Crystal & Symmetry & Functional & Mean phonon frequency (Ca) [cm-1] & Mean phonon frequency (Zn) [cm-1] & Mean phonon frequency (Co) [cm-1] & Mean phonon frequency (F) [cm-1] \\
\hline
CaZnCoF6 & P-31c & r²SCAN+U & 226 & 191 & 220 & 278 \\